interstitial C at the coincidence interface of IrAl(110) with O-terminated α-quartz SiO2(0001), one solute atom per 1.27 nm², matched at 10:6 surface cells, rotated by 0°, SiO2 strained by 1.4% and -0.6% | DFT-r2SCAN (remark: not checked against measurements; an idealized interface, with no sites tried inside the SiO2; the partner has distorted; the host has moments that may be an artifact; the conductor would break within itself first; the fracture surfaces are metastable; the bare oxygen-rich face may have a lower form) | free-surface segregation energy from an interstitial site in bulk IrAl (negative if bound), solute on the IrAl fracture surface -4.29 eV